[HSE06] monoclinic hafnia, Ba_Hf–H_i, lowest-energy configuration for each charge state (remark: it may have changed its form; not checked against measurements): change in defect formation energy at -2% biaxial strain in the (001) plane for charge state -3, with the Fermi level at the VBM = 547 meV, strain-induced shift in formation energy for charge state q = -3 with EF at the valence band maximum, uniaxial stress along [100], ε = -1% = 173 meV